4H-SiC (P63mc), vacancy of Si next to interstitial F, 4H polytype, charge -1, spin 1, on the hexagonal site of Si, about Cs symmetry / r2SCAN on HSE06 geometries / total spin-up minus spin-down population of the C atoms 1.85 electrons / total spin-up minus spin-down population of the F atoms 0.08 electrons / total spin-up minus spin-down population of the Si atoms 0.07 electrons
c-Si, (C_Si + Sb_Si) complex, spin-1/2 defect with charge 0 in a roughly C_3v configuration / r2SCAN on HSE06 geometries / total spin-up minus spin-down population of the C atoms 0.30 electrons / total spin-up minus spin-down population of the Sb atoms 0.13 electrons / total spin-up minus spin-down population of the Si atoms 0.57 electrons
α-quartz SiO2 (P3221), C on O's site next to P on Si's site, charge +1, spin 1, about C1 symmetry / PBEsol on HSE06 geometries / total spin-up minus spin-down population of the C atoms 1.59 electrons / total spin-up minus spin-down population of the O atoms 0.31 electrons / total spin-up minus spin-down population of the P atoms 0.07 electrons / total spin-up minus spin-down population of the Si atoms 0.03 electrons
monoclinic HfO2, (C_O + C_O) complex, q = +1, S = 1/2, 3-fold and 3-fold coordinated O sites with mean Hf–O distances of 2.08 and 2.08 Å, approximate C1 symmetry / PBEsol on HSE06 geometries / total spin-up minus spin-down population of the C atoms 0.49 electrons / total spin-up minus spin-down population of the Hf atoms 0.31 electrons / total spin-up minus spin-down population of the O atoms 0.20 electrons
beta-Si3N4, C_i center, q = -1, S = 1/2, approximate Cs symmetry / PBEsol on HSE06 geometries / total spin-up minus spin-down population of the C atoms 0.04 electrons / total spin-up minus spin-down population of the N atoms 0.88 electrons / total spin-up minus spin-down population of the Si atoms 0.08 electrons
cubic diamond (C), (O_C + V_C) complex, charge state -2, S = 1, approximately Cs symmetry / DD-PBE0 on HSE06 geometries / total spin-up minus spin-down population of the C atoms 1.98 electrons / total spin-up minus spin-down population of the O atoms 0.02 electrons
sinoite (Si2N2O), (C_N + H_i) complex, spin-1/2 center with charge -1 and roughly C1 symmetry / PBEsol on HSE06 geometries (remark: this charge is never the stable one) / total spin-up minus spin-down population of the C atoms 0.32 electrons / total spin-up minus spin-down population of the H atoms 0.35 electrons / total spin-up minus spin-down population of the N atoms 0.10 electrons / total spin-up minus spin-down population of the O atoms 0.09 electrons / total spin-up minus spin-down population of the Si atoms 0.14 electrons
monoclinic Ga2O3, (C_O + H_i) complex, 0 charge state, spin-1/2, at the O site with 3 Ga neighbors at an average distance of 1.91 Å, near-Cs symmetry / r2SCAN on HSE06 geometries (remark: this charge is never the stable one) / total spin-up minus spin-down population of the C atoms 0.61 electrons / total spin-up minus spin-down population of the Ga atoms 0.10 electrons / total spin-up minus spin-down population of the H atoms 0.05 electrons / total spin-up minus spin-down population of the O atoms 0.24 electrons